First-principles data

Calculations on gaseous MoCp2(OH)⁺ (cation of: bis(cyclopentadienyl)(hydroxo)molybdenum) with ωB97M-V//ωB97X-D3(BJ) yield a ground-state spin multiplicity of 1.
With transition-state theory on HSE06-D3(BJ)//r²SCAN+rVV10, we obtain for trimethylaluminium adsorbed on methylated amorphous SiO2 (a model of SiOCH), with 2.8 Si-CH3 and 1.4 OH per nm² (1.45 nm² cell, gas at 10 Pa) (remark: not checked against measurements; one patch of a glass that a learned potential made; the slab may have a lower form) a log10 of the equilibrium fractional coverage by the intact molecule, ignoring reactions (250 °C) of -4.6.
With BEEF-vdW on rev-vdW-DF2 geometries, we obtain for an ordered monolayer of the thiol C11H24S (R-SH → RS* + ½ H2, R = undecyl) on pristine (110) facet of Mo (packing density 4.77 molecules/nm², 1 per supercell) (remark: this kind of calculation missed its lab check; such changes were mostly too negative) a change in work function on coating of -1.96 eV.
Calculations on As on Al's site in YAG (Y3Al5O12) [Ia-3d] (on the 16a site with 6 O neighbours at a mean 1.92 Å) with HSE06 (remark: a further charge may be stable) yield a highest stable charge of 2 e and a lowest stable charge of 0.00 e.
Calculations on Cu self-diffusion along the Σ13 (510)[001] symmetric tilt grain boundary in fcc Cu with r2SCAN (remark: this method missed its lab check) yield a formation energy of the Cu vacancy of 0.30 eV and a formation energy of the Cu self-interstitial of 0.21 eV.
Calculations on an O atom (neighbours Zn at 1.94 Å (which has 4 O), Zn at 2.05 Å (4 O), In at 2.16 Å (6 O), In at 2.33 Å (6 O)) in amorphous In-Zn-O with In:Zn = 2:1 (pristine, quenched model 1) with HSE06 ΔSCF on r²SCAN geometries (remark: not checked against measurements; a learned potential made the glass) yield a core-level O 1s binding-energy shift (relative to its element's mean in the defect-free film) of 0.16 eV.
Calculations on the reaction H2* + Br* → HBr* + H* on Si-terminated tetragonal MoSi2(112) with rev-vdW-DF2 yield a H-H distance in the transition state (breaking bond) of 1.03 Å, a H-Br distance in the transition state (forming bond) of 1.70 Å, a magnitude of the transition state's imaginary frequency (rigid slab) of 352 cm-1, a net Bader charge on the adsorbate in the transition state of -0.57 e and a zero-point correction to the forward barrier of -0.01 eV.
Calculations on a Ga atom (bonded to 4 O at 1.83 to 1.95 Å) in amorphous Ga-Zn oxide (Ga:Zn = 1:1) (defect-free, quenched sample 1) with r²SCAN with semicore states (remark: such values missed their lab check; a learned potential made the glass) yield a quadrupole coupling C_Q of ⁷¹Ga of -20.1 MHz.
Calculations on the initial uptake of bis(tert-butylimido)bis(dimethylamido)molybdenum after the inhibitor 3-hexyne (100 Pa; a layer with a one-molecule gap in each cell wherever it stays) on clean Mo(110) vs. amorphous SiO$_{2}$ with 4.1 OH/nm² (partial pressure of the precursor: 10 Pa) with transition-state theory on rev-vdW-DF2//r²SCAN+rVV10 (no better than guessing on published processes) (remark: this method missed its lab check on sticking probabilities; first steps on ideal surfaces, not a film's selectivity; one patch of a glass that a learned potential made; the slab has a lower form; this approach missed its lab check on selectivity; uptake on Mo(110) is rough; uptake on SiO2 may be too high) yield a log10 of the uptake rate on Mo(110) over that on SiO2 (150 °C) of -37.3, a log10 of the uptake rate on Mo(110) over that on SiO2 (250 °C) of -32.4 and a log10 of the uptake rate on Mo(110) over that on SiO2 (350 °C) of -29.0.
Calculations on one impact of a neutral 6.8 eV Xe atom on pristine platinum (111) surface (impact at 30° to the surface normal on a slab at 0 K, incoming line at perpendicular distances of 1.00 and 1.90 Å from two uppermost Pt atoms, depth positive below the highest host atom and negative above) with r²SCAN molecular dynamics (remark: one trajectory, not a mean) yield a distance from the projectile to its nearest atom (at 118.4 fs) of 2.22 Å, a distance from the projectile to its nearest atom (at 160.4 fs) of 2.69 Å, a distance from the projectile to its nearest atom (at 196.4 fs) of 3.06 Å, a distance from the projectile to its nearest atom (at 232.4 fs) of 3.46 Å, a distance from the projectile to its nearest atom (at 304.4 fs) of 4.34 Å and a distance from the projectile to its nearest atom (at 340.4 fs) of 4.76 Å.
Calculations on the splitting of surface-bound HCl into adsorbed chlorine and hydrogen atoms on Si-terminated NbSi$_{2}$(10$\bar{1}$2) with harmonic transition-state theory on RPBE//rev-vdW-DF2 (remark: the saddle has no imaginary mode on a rigid slab; the saddle is mainly another motion than the bond's breaking) yield a log10 of the forward rate constant in s⁻¹ (200 °C) of 10.7, a log10 of the forward rate constant in s⁻¹ (300 °C) of 10.8, a log10 of the forward rate constant in s⁻¹ (400 °C) of 11.0, a log10 of the backward rate constant in s⁻¹ (300 °C, per site at unit coverages) of 0.8 and a log10 of the reaction probability per collision from the gas (300 °C) of -3.4.
Calculations on a free-standing 0.68 nm thick (110) film of WSi$_{2}$ [I4/mmm] (slab of 3 atomic layers, ordered O adlayer (5.6 atoms/nm²) on the top surface, 300 K, transport along [1$\bar{1}$$\bar{1}$]) with PBEsol on rescaled r²SCAN geometries (remark: not checked against measurements) yield a ballistic conductance per width of 6.16 G₀/nm, a ballistic conductance per cross-sectional area of 0.701 ×10¹⁵ S/m², a ratio to the bulk's ballistic conductance per area of 4.18, a ratio to the bulk's conductivity (at the same constant relaxation time) of 2.02 and a ratio to the clean film's ballistic conductance (along the same crystal direction) of 0.834.
With LC-ωPBE-D3(BJ)/SMD//B3LYP-D4, we obtain for the aqueous cleavage of the Si-Sn bond of SiH3-SnH3 (a cluster model of SiGeSn) by F⁻ (3 further explicit waters, etchant at 1 mol/L, associative path) (remark: this method missed its lab check) a Gibbs energy of the reactant complex relative to the separated reactants (25 °C) of 32.3 kJ/mol, a Gibbs energy of the first transition state relative to the separated reactants (Si-F forms, 25 °C) of 66.2 kJ/mol, a Gibbs energy of the first intermediate relative to the separated reactants (adduct, 25 °C) of 51.7 kJ/mol, a Gibbs energy of the second intermediate relative to the separated reactants (with the bond broken and a new group on the center, 25 °C) of 57.0 kJ/mol, a Gibbs energy of the third intermediate relative to the separated reactants (with the bond broken and a new group on the center, 25 °C) of 52.0 kJ/mol and a Gibbs energy of the fourth transition state relative to the separated reactants (H transfer, 25 °C) of 76.6 kJ/mol.
With PBEsol, we obtain for the Σ9 (114)[1-10] symmetric tilt grain boundary in rock-salt TaC (remark: not checked against measurements) a grain boundary energy of 2.144 J/m².
With transition-state theory on r²SCAN+rVV10, we obtain for the reaction acetone → C3H5O* + H* (as an enolate) on amorphous Al2O3 with 7.2 OH per nm² (1.11 nm² cell, gas at 10 Pa) (remark: this method missed its lab check on sticking probabilities; a lower path may exist; includes a surface proton's move; one patch of a glass that a learned potential made; other bonds change too; the product can fall back, so it assumes a further step that takes 1 s; the slab has a lower form; with estimated vibrations) a log10 of the net rate per site in s⁻¹, ignoring competing reactions (150 °C) of -8.7, a log10 of the net rate per site in s⁻¹, ignoring competing reactions (250 °C) of -9.9, a log10 of the net rate per site in s⁻¹, ignoring competing reactions (350 °C) of -10.8 and a log10 of the net rate per site in s⁻¹, ignoring competing reactions (450 °C) of -11.4.
With r²SCAN+rVV10, we obtain for Al lattice-matched in-plane to an Zr(0001) substrate (2 monolayers) (remark: the slab's magnetism may be an artefact) a work function of 4.59 eV, a shortest distance from the first layer to substrate Zr of 2.99 Å and a magnitude of the top layer's Hirshfeld spin moment per atom of 0.00 μB.
With r²SCAN on r²SCAN+rVV10 geometries, we obtain for intact adsorbed butanal on bare TiN(100) (coverage 0.86 per nm²) a work function with the adsorbate of 3.16 eV.
Calculations on the Si–vacancy complex ($\mathrm{Si_{Ga}}$–$\mathrm{Vac_{In}}$) in ZnGaInO$_{4}$ [P2/m] (Ga and Zn ordered in rows, charge -1, spin 1/2, on the In site with 6 O at a mean 2.19 Å, about C1 symmetry, nucleus: In with 6 O at 2.13 to 2.23 Å, 5.1 Å from the atom with the most spin) with DD-PBE0 on HSE06 geometries (remark: the sign means little, as η is near 1) yield a quadrupole coupling eQVzz/h of ¹¹⁵In of -159 MHz.
With ωB97M-V/SMD//B3LYP-D4, we obtain for aqueous-phase HF$_{2}$⁻ attack cleaving the Si–O linkage of a SiF$_{3}$-OAs(OH)$_{2}$ cluster representing arsenic-doped oxide (3 added explicit waters, c(etchant) = 1 mol/L, along the associative path) (remark: this method missed its lab check) a Gibbs energy of the third intermediate relative to the separated reactants (adduct, 25 °C) of -22.4 kJ/mol, a Gibbs energy of the fourth transition state relative to the separated reactants (Si-F forms and H transfer, 25 °C) of 0.3 kJ/mol, a Gibbs energy of the fourth intermediate relative to the separated reactants (adduct, 25 °C) of -24.3 kJ/mol, a Gibbs energy of the fifth intermediate relative to the separated reactants (adduct, 25 °C) of -47.4 kJ/mol, a Gibbs energy of the sixth transition state relative to the separated reactants (Si-O breaks, 25 °C) of -25.8 kJ/mol and a Gibbs energy of the product complex relative to the separated reactants (25 °C) of -53.0 kJ/mol.
With HSE06, we obtain for a vacant P site ($\mathrm{Vac_{P}}$) in GaP (charge +2, spin 1/2, about C3v symmetry, nucleus: Ga with 3 P at 2.31 Å, 4.32 Å from the atom with the most spin) (remark: this charge is never the stable one; the isotropic part lacks core polarization) a principal ⁶⁹Ga hyperfine value (smallest in size) of 11.6 MHz, a principal ⁶⁹Ga hyperfine value (middle in size) of 11.6 MHz and a principal ⁶⁹Ga hyperfine value (largest in size) of 82.0 MHz.
Calculations on the reaction Si-O + H2O → Si-OH + H-O of one molecule with one Si-O bond in amorphous phosphosilicate with a 1:8 phosphorus-to-silicon atom ratio (represented by Si$_{32}$P$_{4}$O$_{74}$) (attack on Si bonded to 4 O, cleaving one typical 1.6 Å bond to O that bridges 2 Si at 161°) with r²SCAN+rVV10 (remark: barely checked against measurements; the glass is a bond-switching model; probably about 0.2 eV too low, to judge by coupled cluster on molecules) yield a transition-state energy (relative to the free gas and the empty glass) of 1.37 eV and an activation barrier (from the molecule's lowest state beside the bond) of 1.79 eV.
With r²SCAN+rVV10, we obtain for wurtzite-type ZnO containing Ga at 4.17% of cation sites and charge-balancing cation vacancies at 2.08% of cation sites (unstressed, disorder represented by a single Zn$_{45}$Ga$_{2}$O$_{48}$ quasirandom cell) (remark: not checked against measurements) a lattice constant a of 3.226 Å and a lattice constant c of 5.187 Å.
Calculations on a vacancy of Y in cubic Y2O3 [Ia-3] (charge -2, spin 1/2, on the Y site with 6 O at a mean 2.28 Å, about C1 symmetry, nucleus: O with 4 Y at 2.27 to 2.37 Å, 2.76 Å from the atom with the most spin) with DD-PBE0 on HSE06 geometries (remark: this charge is never the stable one) yield an isotropic ¹⁷O hyperfine coupling a of -6.09 MHz, an axial ¹⁷O hyperfine coupling b (A∥ = a + 2b) of -6.94 MHz, a quadrupole coupling eQVzz/h of ¹⁷O of -0.53 MHz and a net spin on the atom (in its Voronoi cell) of 0.038 electrons.
Calculations on atomic nitrogen adsorbed as a layer on Al-terminated NiAl(100) (in-plane cell area 1.0 nm²) with rev-vdW-DF2 (remark: lies above a mixture of thinner and denser layers in rev-vdW-DF2) yield a work function (6.0 per nm²) of 3.66 eV, a mean Bader charge per adsorbate (6.0 per nm²) of -2.29 e, a work function (8.0 per nm²) of 3.64 eV, a mean Bader charge per adsorbate (8.0 per nm²) of -2.27 e, a work function (10.0 per nm²) of 3.73 eV and a mean Bader charge per adsorbate (10.0 per nm²) of -2.23 e.
With rev-vdW-DF2, we obtain for MoH2Cp2 adsorbed on Mo/N-terminated β-Mo2N(001) a shortest bond from adsorbate Mo to surface Mo of 2.88 Å, a shortest bond from adsorbate C to surface Mo of 2.29 Å, a shortest bond from adsorbate H to surface Mo of 1.90 Å, a longest Mo-C bond length within the adsorbate of 2.49 Å, a longest C-C bond length within the adsorbate of 1.51 Å and a longest Mo-H bond length within the adsorbate of 2.07 Å.
Calculations on B-doped wurtzite GaN with B on 16.7% of cation sites ((0001) film, -2% biaxial strain, one Ga$_{40}$B$_{8}$N$_{48}$ SQS) with r²SCAN+rVV10 yield an effective coordination number of Ga of 4.0, a mean bond length of Ga of 1.915 Å, an effective coordination number of B of 3.8, a mean bond length of B of 1.605 Å, an effective coordination number of N of 3.3 and a mean bond length of N of 1.808 Å.
With PBEsol on HSE06 geometries, we obtain for interstitial H (charge -1; 2.0 Å into the GaN from the interface at the N face (000-1) of GaN; nearest its centre are H at 0.0 Å, Ga at 1.7 Å and Ga at 1.8 Å) in a stack of SiO$_{2}$ on polar-face GaN (remark: atoms' shifts narrowly missed their lab check; one small model of the interface) an initial-state Ga 2p binding-energy shift caused by the defect (one atom 1.7 Å from the defect's centre) of -0.77 eV, an initial-state Ga 2p binding-energy shift caused by the defect (one atom 1.8 Å from the defect's centre) of -0.75 eV, an initial-state Ga 2p binding-energy shift caused by the defect (one atom 1.9 Å from the defect's centre) of -0.67 eV, an initial-state N 1s binding-energy shift caused by the defect (one atom 2.3 Å from the defect's centre, the lower in value of 2 sorts there) of -0.71 eV, an initial-state N 1s binding-energy shift caused by the defect (one atom 2.3 Å from the defect's centre, the higher in value of 2 sorts there) of -0.59 eV and an initial-state N 1s binding-energy shift caused by the defect (one atom 2.4 Å from the defect's centre, the 3rd highest in value of 3 sorts there) of -0.96 eV.
With detailed balance with unit sticking on optB88-vdW//rev-vdW-DF2, we obtain for SiCl$_{3}$I/C54-TiSi$_{2}$(131) (Si/Ti-terminated, axis convention a < b < c) (remark: the same calculation in rev-vdW-DF2 missed its lab check on binding energies; an adsorbate has partly split; some starts fell apart, so it may be short-lived) a log10 of the desorption rate constant in s⁻¹ (200 °C) of -8.5, a log10 of the desorption rate constant in s⁻¹ (300 °C) of -4.3 and a log10 of the desorption rate constant in s⁻¹ (400 °C) of -1.3.
With r²SCAN+rVV10, we obtain for calcium and silicon co-doped AlN, hexagonal BN-like polymorph with planarity enforced, 4.17% and 4.17% of cation sites respectively (unstressed, disorder represented by a single Al$_{44}$Ca$_{2}$Si$_{2}$N$_{48}$ quasirandom cell) (remark: not checked against measurements) an energy relative to the wurtzite phase of 243.0 meV per formula unit.
Calculations on SiH$_{2}$I$_{2}$ on clean β-Ga$_{2}$O$_{3}$(010) (molecularly adsorbed at 0.73 per nm²) with r²SCAN+rVV10 (remark: not checked against measurements; partly dissociated, with a bond stretched by over 18%; the surface is metastable, as it has a lower form; at best metastable, as a reacted form is lower in r2SCAN+rVV10) yield an adsorption energy (negative if bound) of -1.98 eV.
Calculations on single Rh atom on freestanding 1T-PtS$_{2}$ monolayer with two S vacancies at nearest sites on opposite faces with RPBE on r²SCAN+rVV10 geometries (remark: the same calculation in r2SCAN+rVV10 missed its lab check; the empty opening is metastable) yield a binding energy (at its deepest site, against the free atom, positive if bound) of 3.77 eV, an energy relative to the free atom (at the transition state for passing through) of -1.98 eV, an energy relative to an adatom on the pristine sheet (at its deepest site) of -1.29 eV and an energy relative to an adatom on the pristine sheet (at the transition state for passing through) of 0.50 eV.
Calculations on Ge-doped InP (F-43m, 6.1×10²⁰ cm⁻³, 3.12% of P sites substituted) (neutral dopants in a periodic supercell, lattice constants fixed at the undoped r2SCAN+rVV10 values, without SOC) with LAK on r²SCAN geometries (remark: the same calculation in HSE06 missed its lab check; the mass is rough, as the band is strongly mixed) yield an optical effective mass of the holes of 0.559 m_e and a unscreened plasma energy of 1.23 eV.